First-principles data

Q: What does PBEsol give for MnTiVO4 (Cm) (+1.6% biaxial strain in the (010) plane)?
A: The longest O bond length in the first coordination shell is 2.136 Å and the strain perpendicular to the (010) plane is -1.190 %.

Q: What does HSE06+D3 give for SO2 (sulfur(IV) oxide) (P21) (P = 1 GPa)?
A: The longest O bond length in the first coordination shell is 1.424 Å and the volumetric strain is -11.25 %.

Q: What does r²SCAN+D3(BJ) give for AgNCO (Cmcm)?
A: The longest O bond length in the first coordination shell is 1.241 Å.

Task: estimate the r2SCAN result for layered perovskite strontium pyroniobate (Cmc21).
Answer: longest O bond length in the first coordination shell 2.276 Å